Computed values

amorphous Al2O3 with 7.2 OH/nm², reaction O-H* + AlMe2(OiPr) → O-AlMe(OiPr)* + CH4 (AlMe2(OiPr) = isopropoxodimethylaluminium) at a full inhibitor layer of acetylacetone (enol) (bound by Hacac + OH* → C5H7O2* + H2O; 3.6 per nm²), A = 1.11 nm², P = 10 Pa by transition-state theory on optB88-vdW//r²SCAN+rVV10 (remark: not checked against measurements; one patch of a glass that a learned potential made; the slab has a lower form; with estimated vibrations) → log10 of the net rate per site in s⁻¹, ignoring competing reactions (150 °C) -6.0, log10 of the net rate per site in s⁻¹, ignoring competing reactions (250 °C) -3.3, log10 of the net rate per site in s⁻¹, ignoring competing reactions (350 °C) -3.4
amorphous HfO2 with 6.7 OH/nm², reaction O-H* + HfI4 → O-HfI3* + HI at a full inhibitor layer of trimethoxy(propyl)silane (bound by Si(nPr)(OMe)3 + H* → SiC5H13O2* + CH4O; 2.5 per nm²), less one molecule per cell,, A = 1.19 nm², P = 10 Pa by transition-state theory on HSE06-D3(BJ)//r²SCAN+rVV10 (remark: not checked against measurements; from a constrained structure, not a true saddle; one patch of a glass that a learned potential made; the constraint may raise the top; the true top may be higher; with estimated vibrations) → log10 of the net rate per site in s⁻¹, ignoring competing reactions (150 °C) -2.2, log10 of the net rate per site in s⁻¹, ignoring competing reactions (250 °C) 0.7, log10 of the net rate per site in s⁻¹, ignoring competing reactions (350 °C) 2.5
bare Mo(110) slab, reaction Mo(PhEt)2 → C16H19Mo* + H* (by C-H scission; Mo(PhEt)2 = bis(ethylbenzene)molybdenum) at a full inhibitor layer of aniline (bound by aniline → C6H6N* + ½ H2; 2.6 per nm²), less one molecule per cell,, A = 1.54 nm², P = 10 Pa by transition-state theory on r²SCAN+rVV10 (remark: not checked against measurements; a spectator ligand has slipped on or left its metal; a structure isn't fully relaxed; with estimated vibrations) → log10 of the net rate per site in s⁻¹, ignoring competing reactions (150 °C) 4.2, log10 of the net rate per site in s⁻¹, ignoring competing reactions (250 °C) 4.1, log10 of the net rate per site in s⁻¹, ignoring competing reactions (350 °C) 4.1
bare W(110), reaction Mo(CO)6 → Mo(CO)5* + CO* at a full inhibitor layer of thiophene (bound by thiophene → C4H4S*; 2.7 per nm²), less one molecule per cell,, 1.48 nm² cell, gas at 10 Pa by transition-state theory on r²SCAN+rVV10 (remark: not checked against measurements; an upper limit; other bonds change too; with estimated vibrations) → log10 of the net rate per site in s⁻¹, ignoring competing reactions (150 °C) 4.2, log10 of the net rate per site in s⁻¹, ignoring competing reactions (250 °C) 4.2, log10 of the net rate per site in s⁻¹, ignoring competing reactions (350 °C) 4.1